Calculated properties

[r2SCAN+rVV10] Cu5Ag2Ni [Pmmm, no. 47], neutral interstitial carbon (C_i), 32-atom cell: mean density of states in a window of roughly ±0.4 eV centred on E_F = 0.348 states/eV per atom
[DFT-r2SCAN] YRu2GeC [Cmcm], neutral C interstitial, 30-atom cell: mean density of states in a window of roughly ±0.4 eV centred on E_F = 0.457 states/eV per atom
[DFT-PBEsol] Co5Fe2Ti [I4/mmm, no. 139], neutral cobalt-on-iron antisite defect (Co_Fe), 32-atom cell: mean density of states in a window of roughly ±0.4 eV centred on E_F = 0.989 states/eV per atom, spin polarization ratio near the Fermi energy = -58.22 %, total magnetization of the cell = 42.43 μB, maximum atom-resolved spin moment = 2.677 μB
[SG4] GaHf4C2Se [P-6m2, no. 187], lead atom occupying a gallium lattice site (Pb_Ga), 1 in 4: mean density of states in a window of roughly ±0.4 eV centred on E_F = 0.240 states/eV per atom
[optB88-vdW] La2RuIrP2O2 [P-4m2]: mean density of states in a window of roughly ±0.4 eV centred on E_F = 0.177 states/eV per atom
[DFT-r2SCAN] Zn3Sr [C2/m, no. 12]: mean density of states in a window of roughly ±0.4 eV centred on E_F = 0.451 states/eV per atom
[r2SCAN+SOC] Sn2Ta [I4/mcm, no. 140], gallium atom occupying a tin lattice site (Ga_Sn), 1 in 16: mean density of states in a window of roughly ±0.4 eV centred on E_F = 0.454 states/eV per atom
[HISS] Sn2GeSi2 [C2/m, no. 12], arsenic atom occupying a germanium lattice site (As_Ge), 1 in 6: mean density of states in a window of roughly ±0.4 eV centred on E_F = 0.243 states/eV per atom
[BEEF-vdW] Al2Co3Ti [Cmmm, no. 65]: mean density of states in a window of roughly ±0.4 eV centred on E_F = 0.515 states/eV per atom, spin polarization ratio near the Fermi energy = 34.74 %, maximum atom-resolved spin moment = 0.474 μB
[DFT-PBEsol] Hf2N [Pnnm, no. 58]: mean density of states in a window of roughly ±0.4 eV centred on E_F = 0.465 states/eV per atom
[DFT-r2SCAN] Ag7Au4Sb [C2/m, no. 12]: mean density of states in a window of roughly ±0.4 eV centred on E_F = 0.247 states/eV per atom
[DFT-PBEsol] Al2Ta [Pnma, no. 62], neutral interstitial oxygen (O_i), 24-atom cell: mean density of states in a window of roughly ±0.4 eV centred on E_F = 0.388 states/eV per atom